DFT results

triclinic La$_4$PdSeSO in P$\bar{1}$
functional: DFT-PBEsol
average nearest-neighbor distance around O (CN = 6): 2.699 Å